| formula | case | functional | remark | result |
|---|---|---|---|---|
| low-cristobalite SiO2(101) (single-silanol coverage: 4.9 nm⁻²) | band of the O-H stretch of OH bonded to Si (one mode per cell) at the reacting site after the step In-O-H* + HfCl4 → In-O-HfCl3* + HCl (earlier: InMe3 binds at O-H and loses Me as CH4, then H2O replaces the grafted group's Me with OH, releasing CH4 (twice)), 1.6 nm² cell | rev-vdW-DF2 | such values missed their lab check in r2SCAN+rVV10; the product may have lower forms | harmonic wavenumber 3694 cm-1 |
| baddeleyite-type HfO2 | Si_{Hf}-Zr_{Hf} associate, charge -1, spin 1/2, about C1 symmetry, nucleus: O with 3 Hf at 2.05 to 2.15 Å, 2.75 Å from the atom with the most spin | hybrid DFT (HSE06) | - | isotropic ¹⁷O hyperfine coupling a -29.6 MHz; axial ¹⁷O hyperfine coupling b (A∥ = a + 2b) -2.95 MHz; quadrupole coupling eQVzz/h of ¹⁷O -0.85 MHz; field-gradient asymmetry η 0.45; net spin on the atom (in its Voronoi cell) 0.036 electrons; net s spin on the atom (in its PAW sphere) 0.003 electrons |